First-principles data

According to r2SCAN+rVV10, CsRbCdSiSe4 (space group I222) has a formation energy per atom of -1.04 eV per atom. At the r²SCAN level, Hf (space group Im-3m) shows a formation energy per atom of 0.21 eV per atom. According to r²SCAN, AgZnIn4 (space group I422) has a formation energy per atom of -0.01 eV per atom. At the r2SCAN+D4 level, lithium iodide (LiI) (space group #129) shows a formation energy per atom of -1.35 eV per atom. In experiments on LiI (Fm-3m), the formation enthalpy is -64.8 kcal/mol (single crystal, 298 K). At the PBE0 level, erbium orthoborate (ErBO₃) (space group #2) shows a formation energy per atom of -3.24 eV per atom. According to r2SCANh, Sr₃Ga₂As₄ (space group #15) has a formation energy per atom of -1.08 eV per atom. According to HSE06, ZnAs (space group P21/c) has a formation energy per atom of -0.21 eV per atom. According to r²SCAN, Pb6Lu2O9 (space group Cccm) has a formation energy per atom of -1.96 eV per atom.